Formula & Symmetry & Case & Functional & Remark & Result \\
\hline
PdAg8Ge7Si8P24 & Cm & - & DFT-r2SCAN & - & mass per unit volume 4.23 g/cm3; signed distance to the hull of all other phases (positive above) 49 meV/atom; cohesive energy 3.68 eV per atom; density of states at the Fermi level 0.15 per eV per atom \\
Cu$_{32}$Hg$_{15}$SnO$_{64}$ & I$\bar{4}$, No. 82 & - & r2SCAN+U & - & volume per atom 11.0 Å^3/atom \\
K$_{4}$Zr$_{5}$O$_{12}$ & P$\bar{3}$m1, No. 164 & (10$\bar{1}$1) face & HSE06, as a correction to r2SCAN+rVV10 & edges about 0.7 eV higher on a face of like energy & ionisation potential at the HSE06 level 6.33 eV; HSE06 electron affinity of the most stable surface 1.72 eV \\
Ti3Ta2C4 & C2/m & - & DFT-r2SCAN & - & volume per atom 11.7 Å^3/atom \\